Task: estimate the r²SCAN result for K$_{2}$Ir$_{3}$O$_{9}$ [I23, #197].
Answer: avg. Bader vol. (K) 19.1 Å³, avg. Bader vol. (Ir) 11.0 Å³ and avg. Bader vol. (O) 13.4 Å³